DFT results

ordered Si0.625Ge0.375 (space group P-43m, #215) / DFT (PBE) / E_form 0.0 eV/atom
Al2 Lu1 O6 Sc1 (space group P-3m1, #164) / MACE-MPA-0 (machine-learned potential) / E_form -3.4 eV/atom
Ir1 Rh1 (space group Pmmm, #47) / PET-OMat-S (machine-learned potential) / E_form 0.0 eV/atom
Mo1 Nb3 Se8 (space group Pmm2, #25) / LAK (remark: doubtful: it includes the strain energy of another functional's geometry) / E_form -0.8 eV/atom
InLi3O2 (space group Cmme) / revPBE+D3(BJ) (remark: doubtful: it includes the strain energy of another functional's geometry) / E_form -1.3 eV/atom
Fe6SnGeC2 (space group P4/mmm) / DFT (PBEsol) / E_form -0.1 eV/atom
SnAsGe2 (space group Pmm2) / DFT (PBEsol) / E_form 0.1 eV/atom
As1 B1 In1 Sb1 (space group Pm, #6) / DFT (PBE) / E_form 0.2 eV/atom